crystal  space group  case  theory  remark  Seebeck coefficient at 900 K (doping 1e+18 per cm³) [μV/K]  Seebeck coefficient at 900 K (doping 1e+19 per cm³) [μV/K]  Seebeck coefficient at 900 K (doping 1e+20 per cm³) [μV/K]  Seebeck coefficient at 900 K (doping 1e+21 per cm³) [μV/K]
monoclinic AgBO₂  C2/c, No. 15  valence-band holes  r²SCAN+SOC  -  804  606  408  217
CaMoO4  C2/m  electrons  r²SCAN+SOC  -  -745  -547  -349  -160
BiInSe2  C2/m  holes  r²SCAN+SOC  The undoped crystal's own electrons and holes change the coefficient by 10 μV/K or more up to 10²⁰ per cm³ at 300 K, up to 10²⁰ at 600 K and up to 10²⁰ at 900 K, and the second set's often at heavier doping and lower temperature too. Those values hang on the overlap, and on giving electrons and holes the same relaxation time. r2SCAN can close a real gap. HSE06 gives these bands no gap  24  25  38  20
monoclinic Hf₃N₂O₃  Cm, No. 8  valence-band holes  HSE06+SOC  -  789  591  393  201